First-principles data

Crystal; Space group; System; Method; Remark; Result
Ni2PtRu3; P3m1, no. 156; -; HSE06; doubtful: the cell isn't fully relaxed; net magnetic moment 0.43 μB/atom
MnFe7; Im-3m, no. 229; -; HSE06; -; net magnetic moment 2.98 μB/atom
Ga3AlPAs3; P3m1; -1% biaxial strain in the (0001) plane; HSE06; -; lowest optical phonon at the zone centre (negative if imaginary) 52.86 cm⁻¹
Mg4K2Cs2SbAs3; I4mm, no. 107; -; PBEsol; -; computed band gap 0.99 eV
SrFe2Sb2; P-3m1; on the lattice of SrMn2Sb2; LDA; -; "density of states within about 0.2 eV of the Fermi level 1.156 states/eV per atom; spin polarisation near the Fermi level -46.15 %; largest spin moment on one atom 2.058 μB"
eta-Hf3N2; -; -; RPA@r2SCAN; -; formation energy -1.50 eV/atom
Zn4Li4As3P; Cm, no. 8; -; MACE-MPA-0+D3(BJ) (machine-learned potential); -; formation energy -0.51 eV/atom
CdMgF4; I41md, no. 109; -; HSE06; doubtful: it includes the strain energy of another functional's geometry; energy of mixing from MgF2 and CdF2 in the P42/mnm structure 31.66 meV/atom